DFT results

Task: estimate the r²SCAN result for VMnLiO4 [#63].
Answer: largest atomic moment 4.07 μB, magnetisation 0.00 T and lead of parallel spins over the best other order -18 meV per magnetic atom

Task: estimate the HSE06 result for Ho2CaTe2Se2 [#10] (remark: 4f levels left out).
Answer: theoretical least direct gap 1.05 eV and theoretical band gap with spin-orbit coupling 0.76 eV

Q: What does HSE06 give for VMgO3 [#2]?
A: The theoretical least direct gap is 3.05 eV.

Q: What does r²SCAN give for GaFe47Ge16 [#139]?
A: The theoretical band gap is 0.0 eV.

Q: What does r²SCAN give for CaSr2P2 [#62]?
A: The density is 3.18 g/cm³, the energy above competing phases is 63 meV/atom and the cohesive energy is 3.74 eV/atom.

Q: What does r²SCAN give for a (101)-oriented InNiMg surface [#70] (spin-paired calculation)?
A: The surface energy is 1.1 J/m².

Task: estimate the HSE06 result for Pr2W2O9 [P21/c] (remark: 4f levels left out).
Answer: theoretical least direct gap 4.82 eV and theoretical band gap with spin-orbit coupling 4.77 eV

Task: estimate the r²SCAN result for a neutral O vacancy (Vac_O) in VMnLa2O6 [#14] (O-rich chemical potentials).
Answer: formation energy 5.1 eV

Task: estimate the RPBE result for the (111) surface of GdIn3 [Pm-3m].
Answer: adsorption energy of H by RPBE 0.14 eV, adsorption energy of N by RPBE -0.04 eV and adsorption energy of H less that of N by RPBE 0.18 eV

Q: What does r²SCAN give for Zr32RhTe31 [#8]?
A: The theoretical band gap is 0.0 eV.

Task: estimate the r2SCAN+rVV10 result for BN [#42].
Answer: formation energy -1.4 eV per atom
When BN (hexagonal, P63/mmc) is measured, the formation enthalpy is -254.4 kJ/mol (298 K).

Q: What does r2SCAN+rVV10 give for GaAlN2 [P3m1]?
A: The bulk modulus is 207 GPa.